r²SCAN+rVV10 predicts that one triplet O2 molecule in MgAl2O4 in non-crystalline form (at one cell's bottleneck, in a ring of 3 Al, 2 Mg and 5 O atoms, centred 1.61 Å from the nearest atom of the undisturbed glass, closest contact O to O 2.21 Å) (remark: a learned potential made the glass; bonds of the glass change; the search can miss sites where the gas takes an electron or reacts; for the intact gas, which may also react with the glass; the gas is partly an ion, which semilocal DFT favours; a lower path may be missing) has a hopping distance for the barrier crossing of 3.2 Å, a greatest start-to-end displacement of an atom of the glass matrix in the activated hop of 1.1 Å, an E_TS − E(shallower site) for that single hop at coarser settings of 0.18 eV and an energy barrier for that single jump from its lower-energy side at coarser settings of 1.70 eV.
r²SCAN+rVV10 predicts that one H2O molecule in TiSi2O6 in non-crystalline form (at one cell's bottleneck, in a ring of 1 Ti, 5 Si and 6 O atoms, centred 1.7 Å from the nearest atom of the undisturbed glass, closest contact H to O 1.68 Å) (remark: a learned potential made the glass) has a hopping distance for the barrier crossing of 4.7 Å, a greatest start-to-end displacement of an atom of the glass matrix in the activated hop of 0.6 Å, an E_TS − E(shallower site) for that single hop at coarser settings of 0.80 eV and an energy barrier for that single jump from its lower-energy side at coarser settings of 1.20 eV.